Calculated properties

- N-decorated O vacancy near the interface of amorphous SiO2 on amorphous InGaZnO4 (interface model 2), 1.3 Å into the amorphous InGaZnO4 from interface 2: r²SCAN (remark: one site in one model; the glass itself may hold the carrier; the defect moves or rebonds away from this site; includes a wider rearrangement of the stack; the same calculation in HSE06 missed its lab check) +2/-1 CTL referenced to the VBM of amorphous InGaZnO4 1.14 eV
- N on O's site near the interface of amorphous Al2O3 on amorphous InGaZnO4, 0.2 Å into the amorphous InGaZnO4 from interface 1: TASK (remark: one site in one model; one charge is only metastable; includes a wider rearrangement of the stack; an unsure charge correction; its depth differs with its charge; the same calculation in HSE06 missed its lab check) +6/+5 CTL referenced to the VBM of amorphous InGaZnO4 -2.58 eV
- C on O's site near the interface of amorphous HfO2 on amorphous InGaZnO4, 3.7 Å into the amorphous InGaZnO4 from interface 2: HISS (remark: one site in one model; the glass itself may hold the carrier; includes a wider rearrangement of the stack; an unsure charge correction; the same calculation in HSE06 missed its lab check) +6/+4 CTL referenced to the VBM of amorphous InGaZnO4 3.21 eV